Calculated properties

amorphous Ga2O3 containing one interstitial O2 molecule (mean over sites beside voids) was studied in HSE06 (relaxed in HSE06) (remark: a learned potential made the glass; not checked against measurements, and a related check on crystals missed), where its effective Hubbard correlation energy U of the defect equals -0.25 eV.
O-vacancy defect near the interface of an amorphous HfO2 film on amorphous InGaZn4O7 (2.0 Å into the amorphous InGaZn4O7 from interface 2, at a site bonded to 1 Ga + 1 In + 2 Zn) was studied in DFT-HSE06 (remark: one site in one model; the defect moves or rebonds away from this site; includes a wider rearrangement of the stack; not converged with the cell's size; a lower structure may be missing; this method missed its lab check), where its effective electron correlation energy, U_eff, of the defect in charge state +1 equals -1.76 eV.